Al substitution for Ti at the (131) TB of C54 TiSi2, one solute per 0.73 nm² of boundary, lattice parameters ordered a < b < c; r²SCAN (remark: not checked against measurements); Rice-Wang strengthening energy per solute atom (positive = strengthening, negative = embrittling), solute in its most stable site on either fracture surface -1.64 eV; change in work of separation per unit area (solute at its most stable site on either fracture surface) -0.36 J/m2; free-surface segregation energy ΔE_seg^FS in TiSi2, relative to the solute on a substitutional bulk site, for the most stable site on either fracture surface (negative = segregation favored) -2.20 eV